DFT results

At the LDA on r2SCAN geometries level, the antiphase boundary on (110) in SiC [F-43m] (after sliding sideways from the ideal structure, with 10×10²⁰ free holes per cm³) (remark: not checked against measurements) shows a fault energy of 1800 mJ/m².